Calculated properties

Compound & Symmetry & System & Theory & Remark & Result \\
\hline
gaseous GeF3 & - & name: trifluorogermyl radical & binary-encounter-Bethe (BEB) theory on G0W0 levels//ωB97X-D3(BJ) & not checked against measurements & peak position of the electron-impact ionization cross section 106 eV \\
amorphous In-Ga-Zn oxide (In:Ga:Zn = 2:1:3) & - & O atom (neighbours Zn at 1.93 Å (which has 4 O), Zn at 1.96 Å (4 O), Zn at 2.00 Å (4 O), In at 2.29 Å (5 O); 2.48 Å from the defect) at an O vacancy (charge +2; the missing O was bonded to 1 In, 1 Ga and 2 Zn; nearest metals Zn at 2.1 Å, Zn at 2.1 Å, In at 2.4 Å, Ga at 2.6 Å and In at 3.0 Å), 1 eV broadening, energy scale calibrated to ZnO's measured peak & r2SCAN with half a core hole & not checked against measurements; a learned potential made the glass & O K-edge XAS peak cross-section (1st of 2 peaks) 1.22 Mb; cross section at the 2nd of 2 maxima in the O K-edge NEXAFS 0.70 Mb \\
aluminium nitride & - & substitutional calcium impurity at the aluminum site complexed with a substitutional beryllium impurity at the aluminum site, charge -1, spin 1/2, about C1 symmetry, nucleus: Ca with 5 N at 2.18 to 2.92 Å, part of the defect, 2.21 Å from the atom with the most spin & HSE06 & the isotropic part lacks core polarization & ⁴³Ca Fermi-contact hyperfine constant -25.5 MHz; anisotropic ⁴³Ca hyperfine constant b (A∥ = a + 2b) -7.75 MHz \\
Hf diffusion in fcc Cu (bulk) & - & - & PBEsol & the same calculation in r2SCAN missed its lab check & energy barrier for migration of the pair formed by Hf on a Cu site and a Cu vacancy 0.70 eV \\
intermediate in the aqueous cleavage of the Si-O bond of Si(CH3)2-O in the ring Si(CH3)2O(SiH2O)2 (a cluster model of a low-k organosilicate) by HF2⁻ & - & 3 further explicit waters, etchant at 1 mol/L, associative path; at this point: adduct & ωB97M-V/SMD//B3LYP-D4 & - & WBI(Si–O_leaving) 0.64; IAO atomic charge at the Si centre 1.67 e; leaving O atom charge (IAO) -0.98 e; Wiberg bond order (WBO) of the new silicon–fluorine bond 0.33 \\
gaseous GeHFCl2 & - & name: dichlorofluorogermane & binary-encounter-Bethe (BEB) theory on G0W0 levels//ωB97X-D3(BJ) & not checked against measurements & total electron ionization cross section at 15 eV 0.894 Å²; total electron ionization cross section at 20 eV 3.28 Å²; total electron ionization cross section at 30 eV 6.83 Å²; total electron ionization cross section at 50 eV 9.87 Å²; total electron ionization cross section at 70 eV 10.6 Å²; total electron ionization cross section at 100 eV 10.4 Å² \\
amorphous InGaZnO_x (In/Ga/Zn molar ratio 2/1/2) & - & O atom (bonded to 3 In and 1 Ga; 2.98 Å from the defect) at an O vacancy holding one H (charge -1; as H on metal; the missing O was bonded to 3 In and 1 Zn; nearest metals In at 1.8 Å, In at 2.2 Å, Zn at 2.2 Å, In at 2.3 Å and Zn at 3.7 Å) & r²SCAN & not checked against measurements; a learned potential made the glass; it may ionize in a larger cell; metals trap two of the electrons, and in HSE06 such forms are almost never as stable as charge +1; without the cell's charged background, about 0.2 eV higher per unit of positive charge; with the core hole its sign may differ & O 1s XPS binding energy shift (initial-state approximation) referenced to the mean of all O sites in the defect-free film 0.17 eV; initial-state O 1s core-level binding energy shift relative to the same atom in the defect-free structure 0.03 eV \\
reactant complex of the gas-phase protolysis WH2Cp2 + HBr → WHCp2Br + H2 & - & singlet & PBE0-D3(BJ)//ωB97X-D3(BJ) & not checked against measurements & ΔH(298 K) relative to separated reactants -41.3 kJ/mol \\
the gas-phase protolysis Hf(CH3O)3(OH) + H2O → Hf(CH3O)2(OH)2 + CH3OH & - & - & ωB97M-V//ωB97X-D3(BJ) & this method missed its lab check on activation energies; the saddle lies below the separated products & activation enthalpy at 298 K relative to the separated reactants on the singlet surface -14.9 kJ/mol \\
zirconium(IV) silicate & I41/amd, No. 141 & vacant oxygen site complexed with a substitutional phosphorus impurity at the silicon site, charge -3 & r²SCAN & - & Bader charge on a single Zr atom at 3.9 Å from the defect centre 2.68 e; Bader charge on a single Zr atom at 4.0 Å from the defect centre 2.67 e; Bader charge on a single O atom at 4.2 Å from the defect centre -1.50 e \\
amorphous indium-zinc oxide (1:2 In:Zn) & - & Zn atom (bonded to 4 O; 3.56 Å from the defect) at an O vacancy (charge +2; the missing O was bonded to 1 In and 3 Zn; nearest metals Zn at 2.3 Å, In at 2.4 Å, Zn at 2.8 Å, Zn at 2.9 Å and Zn at 3.0 Å) & r²SCAN & such values missed their lab check; a learned potential made the glass; the sign means little, as η is near 1 & ⁶⁷Zn quadrupolar coupling constant C_Q 20.9 MHz; η_Q 0.95 \\
F-bearing amorphous SiO2, rearranged & - & one impact of a neutral 25 eV Ar atom, incident along the normal, aimed at a point 0.1 Å from the highest atom, which is F, on a line that passes 0.10 Å from F 0.8 Å above the top and 1.02 Å from Si 0.4 Å below the top, slab at 0 K, depths below the host's highest atom, negative above it & r2SCAN molecular dynamics & the slab is thin for this impact; one trajectory, not a mean; a learned potential made the glass & projectile depth at 109.3 fs -0.36 Å; projectile depth at 309.9 fs 2.24 Å; projectile depth at 513.9 fs 3.06 Å; projectile depth at 708.9 fs 0.98 Å; projectile depth at 945.9 fs -1.83 Å \\